DFT results

gaseous Ti(OMe)2⁻, doublet, anion of: dimethoxotitanium / ωB97X-D3(BJ) / zero-point energy correction: 2.221 eV
gaseous NbO(NH2)⁺, doublet, cation of: amidooxoniobium / ωB97X-D3(BJ) / zero-point energy correction: 0.780 eV / lowest harmonic wavenumber ν̃_min: 227 cm-1 / highest ν_harm: 3602 cm-1
gaseous BMe2, name: dimethylboron / ωB97X-D3(BJ) / zero-point energy correction: 2.020 eV
gaseous HOCO⁻, singlet, anion of: hydroxyformyl radical / ωB97X-D3(BJ) / zero-point energy correction: 0.521 eV
gaseous AsH2(CF3), name: (trifluoromethyl)arsine / ωB97X-D3(BJ) / zero-point energy correction: 0.826 eV / lowest harmonic wavenumber ν̃_min: 134 cm-1 / highest ν_harm: 2286 cm-1
gaseous AlMe(dmae)⁻, singlet, anion of: (2-dimethylaminoethoxo)(methyl)aluminium / ωB97X-D3(BJ) / zero-point energy correction: 4.889 eV
gaseous NbF5(CO)⁻, doublet, anion of: carbonylpentafluoroniobium / ωB97X-D3(BJ) / zero-point energy correction: 0.470 eV / lowest harmonic wavenumber ν̃_min: 59 cm-1 / highest ν_harm: 2080 cm-1
gaseous SiCl2Br2⁺, doublet, cation of: dibromodichlorosilane / ωB97X-D3(BJ) / zero-point energy correction: 0.173 eV / lowest harmonic wavenumber ν̃_min: 96 cm-1 / highest ν_harm: 724 cm-1
gaseous GeMeBr2, name: dibromo(methyl)germanium / ωB97X-D3(BJ) / zero-point energy correction: 1.049 eV / lowest harmonic wavenumber ν̃_min: 92 cm-1 / highest ν_harm: 3190 cm-1
gaseous BMe2⁺, singlet, cation of: dimethylboron / ωB97X-D3(BJ) / zero-point energy correction: 2.018 eV
gaseous NbBr2⁺, triplet, cation of: niobium dibromide / ωB97X-D3(BJ) / zero-point energy correction: 0.048 eV
gaseous IrOF2⁺, singlet, cation of: difluorooxoiridium / ωB97X-D3(BJ) / zero-point energy correction: 0.205 eV